{"compound": "InAl3P4", "space_group": "P3m1", "system": "+6.75% shear strain between [0001] and [1-100]", "method": "DFT (PBEsol)", "calculated band gap [eV]": 1.27}